Calculations on interstitial N (N_i) in alpha-Al2O3 (total spin moment of 2 μB in the +1 charge state and 1 μB in the 0 charge state) with r2SCAN + one-dimensional multiphonon theory with HSE06 coupling (remark: the same atoms are lower as another defect; such values missed their lab check badly, and real capture can be far faster) yield a direct multiphonon capture cross-section at 300 K (hole capture at charge 0) of 2.8e-16 cm².

Calculations on the etch step (*Ge)GeH2F → *GeF + GeH2(g) (GeH2 leaving) on Ge(111) with a monolayer of H (one on each outermost Ge atom) (1.25 nm² slab model) with r2SCAN+rVV10 (remark: this method missed its lab check on barriers; the products lie above the transition state; the saddle covers only part of the step) yield an activation barrier of 1.62 eV and an overall barrier (largest rise from any state to a later one, desorption included) of 2.40 eV.

With PBEsol, we obtain for a single Bi adatom at a close-packed step of Rh(100) (remark: the same calculation in r2SCAN+rVV10 missed its lab check on metal adatoms) an adsorption energy at the step's foot, from the free atom (negative if bound) of -5.570 eV.

With r2SCAN+rVV10//rev-vdW-DF2, we obtain for the reaction SiH4* + F* → SiH3* + HF* on Si-terminated NbSi2(10-12) precovered with 16.3 F per nm² (1.53 nm² cell) (remark: the same calculation in rev-vdW-DF2 missed its lab check on clean surfaces' barriers; the layer has a lower arrangement that the search missed; the surface itself rearranges; the layer rearranges into a higher form than its reference, and a lower one may exist; may include a further rebuilding of the surface; only an estimate, as no saddle converged; it binds differently on the clean surface) an energy of the transition state less that on the clean surface, both relative to the gas of 2.21 eV.

With HSE06, we obtain for an In antisite on the P site (In_P) in In1 P1 (global-minimum configuration found for each charge state) a lowest principal value of the elastic dipole (positive if it expands the crystal) (charge -1, Fermi level at the valence band top) of 4.6 eV, a middle principal value of the elastic dipole (positive if it expands the crystal) (charge -1, Fermi level at the valence band top) of 10.6 eV and a highest principal value of the elastic dipole (positive if it expands the crystal) (charge -1, Fermi level at the valence band top) of 10.6 eV.

Calculations on diffusion of the pair of substitutional Zn and a vacancy on Al sites along the Σ5 (310)[001] symmetric tilt grain boundary in L12 Al3Sc with r2SCAN (remark: not checked against measurements) yield a migration barrier (along [001]) of 1.16 eV, a migration barrier (along [1-30]) of 2.25 eV, a migration barrier in the easiest direction minus the bulk's of 0.09 eV and a migration barrier in the easiest direction minus the bulk's, plus the segregation energy of -1.29 eV.

Calculations on the band of the C-C stretch of CH2 bonded to C and Ru (mixed with the C-C stretch of CH3 bonded to C; the lower in wavenumber of 2 such; one mode per cell) at the reacting site after the step Ru(dmbd)(CO)3 → Ru(dmbd)(CO)2* + CO (dmbd = 2,3-dimethylbutadiene) on (0001)-oriented β-Si3N4 with 6.0 NH2 and 6.0 NH surface species per nm² (A_cell = 1.5 nm²) with PBEsol (remark: not checked against measurements; the product may have lower forms) yield an infrared intensity (per cell, field normal to the surface) of 0.0 km/mol.

Calculations on a freestanding 1.07-nm-diameter nanowire oriented along the [001] direction of Ir1 Si1 [Pnma] (40 atoms per unit cell, composition Ir20Si20, T = 300 K, transport along the wire axis) with RPBE on rescaled r2SCAN geometries (remark: not checked against measurements) yield a ballistic conductance (Fermi level shifted by -0.2 eV) of 4.15 G₀, a ballistic conductance (Fermi level shifted by -0.1 eV) of 3.36 G₀, a ballistic conductance (Fermi level shifted by +0.1 eV) of 4.68 G₀ and a ballistic conductance (Fermi level shifted by +0.2 eV) of 3.82 G₀.

Calculations on (Fe_MoV_Se) pair in suspended monolayer 2H-MoSe2 with dielectric-dependent range-separated hybrid r2SCAN yield a most stable charge with Fermi level in mid gap of 0.00 e, a highest stable charge of 1 e and a lowest stable charge of -2 e.

Calculations on As-on-Ga substitution close to the Al2O3/In0.5Ga0.5As(110) heterointerface (5.0 Å deep in In0.5Ga0.5As at the lower interface 2, In0.5Ga0.5As(110)/Al2O3, 4 As neighbours) with HISS (remark: one site in one model; shallow levels aren't counted) yield a stable charge with the Fermi level at the VBM of In0.5Ga0.5As of 2 e and a stable charge with the Fermi level at the CBM of In0.5Ga0.5As of 0.00 e.

With LAK on r2SCAN geometries, we obtain for an In atom (bonded to 5 O; 2.14 Å from the defect) at an O vacancy (charge +2; the missing O was bonded to 2 In, 1 Ga and 1 Zn; nearest metals In at 2.1 Å, Ga at 2.4 Å, In at 2.7 Å, Zn at 2.7 Å and In at 3.5 Å) in In-Ga-Zn oxide (amorphous, 2:1:1 metal atomic ratio) (remark: such values missed their lab check, which had only other elements; a learned potential made the glass) a quadrupole coupling C_Q of ¹¹⁵In of 139 MHz.

Calculations on an O atom (of a hydroxyl; neighbours In at 2.15 Å (which has 5 O), Zn at 2.30 Å (5 O), In at 2.42 Å (5 O); H at 0.974 Å; 0.97 Å from the defect) at interstitial H (charge +1; as a hydroxyl; nearest metals Zn at 2.6 Å, In at 2.6 Å, In at 2.7 Å, Zn at 2.9 Å and Ga at 3.2 Å) in InGaZnO4 quenched into the amorphous state at 270 K ps⁻¹ with LAK ΔSCF on r2SCAN geometries (remark: a learned potential made the glass; includes a lasting rearrangement of the glass; without the cell's charged background, about 0.2 eV higher per unit of positive charge) yield a core-level O 1s binding-energy shift (relative to its element's mean in the defect-free film) of 1.31 eV.

With PBEsol on r2SCAN geometries, we obtain for vacancy-mediated migration of Ga in C1 Nb1 [Fm-3m] (substitutional on the Nb site, paired with V_Nb) (remark: not checked against measurements; the ideal crystal is unstable in this method) a solute-vacancy binding energy (positive if they attract) of -0.02 eV.

Calculations on gaseous Nb(O)H(OiPr)2⁻ (doublet, anion of: hydridodiisopropoxooxoniobium) with ωB97X-D3(BJ) yield a shortest Nb-O distance (center to ligand) of 1.734 Å, a longest Nb-O distance (center to ligand) of 2.010 Å, a Nb-H distance (center to ligand) of 1.826 Å, a smallest H-Nb-O angle of 94 degrees, a largest H-Nb-O angle of 112 degrees and a smallest O-Nb-O angle of 109 degrees.

Calculations on the H-vacancy pair (H_i–V_O) in cubic Sc2O3 [Ia-3] (charge -1, C1 symmetry, local vibrational mode: the highest of 3) with r2SCAN yield an isotope shift of the harmonic wavenumber (D in place of the defect's H) of -436.8 cm-1 and a harmonic H/D wavenumber ratio (D in place of the defect's H) of 1.404.

With ωB97M-V//ωB97X-D3(BJ), we obtain for the gas-phase protolysis Mo(CH2CHCH2)Cp(CO)2 + HBr → MoCpBr(CO)2 + CH3CHCH2 (remark: this method missed its lab check on activation energies) an activation enthalpy at 298 K (from separated reactants, singlet path) of 57.7 kJ/mol.